Computed values

We ran DFT-r2SCAN on wurtzite Al0.75Sc0.25N with La on 8.33% of the cation sites ((0001) film at -2% biaxial strain, one quasi-random Al32Sc12La4N48 cell, uniform polarization reversal through the layered hexagonal structure) (remark: the same calculation in r2SCAN+rVV10 missed its lab check; real films switch at far lower fields) and found that its intrinsic coercive field from the path's steepest slope (forward) is 41.5 MV/cm and its intrinsic coercive field from the path's steepest slope (backward) is 41.3 MV/cm.
We ran transition-state theory on CCSD(T)//PBE0-D3(BJ) with Lindemann falloff on the gas-phase reaction AlH(CH3)Cl → Al(CH3) + HCl (remark: the same calculation in ωB97M-V missed its lab check on main-group rates) and found that its log10 of the rate constant in s⁻¹ (300 °C, in 100 Pa of N2) is -14.2.
We ran r2SCAN+rVV10//rev-vdW-DF2 on the reaction Ir(EtCp)(cod)(g) + 15/2 N2H4(g) → Ir(s) + 15 HCN(g) + 18 H2(g) (cod: 1,5-cyclooctadiene) (remark: this method missed its lab check, putting depositions too far uphill) and found that its electronic reaction energy is 21.14 eV, its reaction free energy with each gas at 1 bar (200 °C) is -0.48 eV, its reaction free energy with each gas at 1 bar (300 °C) is -3.96 eV and its reaction free energy with each gas at 1 bar (400 °C) is -7.49 eV.
When an Al_{Si} center in 4H-silicon carbide (4H, hexagonal silicon site, -1 charge state, defect density 1e20 cm⁻³, electron-phonon scattering neglected, isotropic average) is calculated with PBEsol (partly with r2SCAN force constants) + T-matrix and Boltzmann transport (remark: the same calculation in r2SCAN missed its lab check on dopants that give free carriers), the lattice thermal conductivity at 300 K (with only the defect's mass change) is 425 W/(m K).